With rMS-RPBEl, we obtain for Sr2Pd (I4/mmm) a theoretical bandgap of 0.00 eV.
With PBEsol, we obtain for Ga2Al2N3Sb (Cmm2) a volume per atom of 14.5 Å3/atom.
With DD-RSH-CAM, we obtain for ordered SrSe0.5Te0.5 (R-3m) a theoretical bandgap of 2.93 eV.
Calculations on nickel disilicide (NiSi2) (Fm-3m) with GFN1-xTB (tight binding) (remark: without LO-TO splitting) yield an ω_max(Γ) of 185 cm^-1.
Calculations on Fe2CoZn (P4mm) with PBEsol yield a net spin moment of 1.52 μ_B/atom.
With r2SCAN, we obtain for Ba2ZnO2Br2 (C2/m) (on the lattice of Sr2ZnO2Br2) a static k value of 8.7.
With PBEsol, we obtain for Al3PSb2 (P3m1) (uniaxially strained by -0.8% along [0001]) a lowest zone-center optical phonon frequency (negative if imaginary) of 34.88 cm^-1, a mean κ_lat (T = 300 K) of 18.63 W m-1 K-1, a κph(300 K) perpendicular to the c axis of 21.21 W m-1 K-1 and a direction-averaged lattice contribution to the thermal conductivity at 300 K with every element isotopically pure of 18.87 W m-1 K-1.
With HSE06, we obtain for BaCO3 (R3m) a theoretical Eg^dir of 6.468 eV.